Calculated properties

When Ta2VC2 (C2/m) is calculated with r2SCAN meta-GGA, the plasma frequency is 3.89 eV, the rms Fermi velocity is 4.23 ×10⁵ m/s, the resistivity times mean free path is 14.6 ×10⁻¹⁶ Ω m², the lowest plasma frequency is 3.16 eV, the highest plasma frequency is 4.46 eV and the resistivity times mean free path along best axis is 11.8 ×10⁻¹⁶ Ω m². We ran r2SCAN meta-GGA on Sn-119 Moessbauer spectrometry of Ru2NbSn (I4/mmm, no. 139) and found that its isomer shift against CaSnO3 or SnO2 (Sn) is 1.25 mm/s, its quadrupole splitting (Sn) is -0.19 mm/s, its field gradient Vzz (Sn) is 2.24 ×10²¹ V/m² and its field gradient's asymmetry (Sn) is 0.00.